Computed values

Q: What does optB88-vdW give for Au on the Ir site in hexagonal Ir3Ru3V2 in P-6m2, hexagonal (site fraction 1/9)?
A: The density of states within about 0.4 eV of the Fermi level is 0.987 states/eV per atom.